First-principles data

| Formula | Symmetry | Case | Theory | Remark | Result |
|---|---|---|---|---|---|
| trigonal V3NbAl2N2 | P3m1, #156 | (11-20) biaxial strain, ε = -1.5% | PBEsol+DMFT | - | largest lasting moment of a d shell in the paramagnet 0.320 μB; largest instantaneous moment of a d shell 1.873 μB; mass enhancement of the quasiparticles 1.310 |
| AgCu2GaS4 | Pmn21 | - | PBEsol+DMFT | - | largest lasting moment of a d shell in the paramagnet 0.030 μB; largest instantaneous moment of a d shell 0.463 μB; mass enhancement of the quasiparticles 1.016 |
| trigonal SrOsFeO6 | P-31m, #162 | - | PBEsol+DMFT | not the ground state | largest lasting moment of a d shell in the paramagnet 2.945 μB; largest instantaneous moment of a d shell 3.197 μB |
| cubic Nd3FeSn | Pm-3m, #221 | - | PBEsol+DMFT | - | largest lasting moment of a d shell in the paramagnet 0.185 μB; largest instantaneous moment of a d shell 1.628 μB; mass enhancement of the quasiparticles 1.121 |
| Ta7Co | Im-3m | - | PBEsol+DMFT | - | largest lasting moment of a d shell in the paramagnet 0.308 μB; largest instantaneous moment of a d shell 1.546 μB; mass enhancement of the quasiparticles 1.102 |
| rhombohedral CaMn3SiGe3O12 | R-3, #148 | - | PBEsol+DMFT | not the ground state | largest lasting moment of a d shell in the paramagnet 4.861 μB; largest instantaneous moment of a d shell 4.875 μB |
| hexagonal NbMo2Se4Te2 | P-6m2, #187 | +0.8% [11-20] uniaxial strain | PBEsol+DMFT | - | largest lasting moment of a d shell in the paramagnet 0.281 μB; largest instantaneous moment of a d shell 1.769 μB; mass enhancement of the quasiparticles 1.125 |
| CoNi2Li | P4/mmm | - | PBEsol+DMFT | - | largest lasting moment of a d shell in the paramagnet 0.910 μB; largest instantaneous moment of a d shell 1.617 μB; mass enhancement of the quasiparticles 2.284 |
| trigonal Rb2NaCoH6 | P-3m1, #164 | - | PBEsol+DMFT | - | largest lasting moment of a d shell in the paramagnet 0.010 μB; largest instantaneous moment of a d shell 1.163 μB |
| tetragonal Fe5Ga2Sn | I4/mmm, #139 | - | PBEsol+DMFT | - | largest lasting moment of a d shell in the paramagnet 2.444 μB; largest instantaneous moment of a d shell 2.683 μB |
| tetragonal CrZn3 | I4/mmm, #139 | - | PBEsol+DMFT | - | largest lasting moment of a d shell in the paramagnet 3.302 μB; largest instantaneous moment of a d shell 3.545 μB |
| hexagonal NiZn2Ga | P63/mmc, #194 | - | PBEsol+DMFT | - | largest lasting moment of a d shell in the paramagnet 0.015 μB; largest instantaneous moment of a d shell 0.913 μB; mass enhancement of the quasiparticles 1.078 |